Computed values

C2H2 on the Ru(0001) surface covered by one monolayer of H occupying fcc threefold hollows, 0.99 intact molecules per nm²; r2SCAN+rVV10 (remark: at best metastable, as a reacted form is lower in r2SCAN+rVV10; a bond of the surface opens); min. d(C–Ru), adsorbate C to surface Ru: 2.04 angstrom; min. d(C–H), adsorbate C to surface H: 1.11 angstrom; largest C-C bond length change upon adsorption: 0.190 angstrom; largest change in carbon-hydrogen bond length on adsorption: 0.026 angstrom
Cr(CO)6 adsorbate on a clean RuAl(110) substrate, 1.00 intact molecules per nm²; rev-vdW-DF2 (remark: at best metastable, as a reacted form is lower in r2SCAN+rVV10); min. d(C–Ru), adsorbate C to surface Ru: 2.12 angstrom